First-principles data

| crystal | space group | theory | remark | formation energy [eV atom⁻¹] |
|---|---|---|---|---|
| Ba2AuSe | Pmmn | DFT-r2SCAN | - | -1.50 |
| Zr5TiPd10 | I4mm | DFT-HSE06 | doubtful: it includes the strain energy of another functional's geometry | -0.88 |
| Au3In3Sn2 | Pmm2 | DFT-r2SCAN | doubtful: it includes the strain energy of another functional's geometry | 0.02 |
| Nb3WSe8 | Cm | HSE06+D3(BJ) | doubtful: it includes the strain energy of another functional's geometry | -0.86 |
| In5Ga2AsSb6 | Cm, monoclinic | DFT-HSE06 | - | -0.23 |
| Sn3SiSe6O2 | C222 | DFT-r2SCAN | - | -0.47 |
| Mg2Ru2P | P4/mbm, tetragonal | DFT (LDA) | doubtful: it includes the strain energy of another functional's geometry | -0.43 |
| InGaNAs | Pmc21, orthorhombic | DFT-r2SCAN | - | -0.26 |
| Sc2CuAl | P4/mmm, tetragonal | LAK | - | -0.38 |
| MgZr2As2 | P4/mbm, tetragonal | DFT-r2SCAN | - | -0.97 |
| Y8O3N3 | C222 | TM | doubtful: it includes the strain energy of another functional's geometry | -2.06 |
| La3CrAl3Ge2 | P-62m, hexagonal | DFT-r2SCAN | - | -0.64 |
| Pd3Au4 | Immm, orthorhombic | MACE-MPA-0 (machine-learned potential) | - | -0.08 |
| HfSeTe | Pm, monoclinic | DFT (LDA) | doubtful: it includes the strain energy of another functional's geometry | -1.07 |
| In2TeSe | R-3m, rhombohedral | DFT-r2SCAN | - | -0.45 |
| KAlTe2 | C2/c, monoclinic | MS2 | doubtful: it includes the strain energy of another functional's geometry | -0.84 |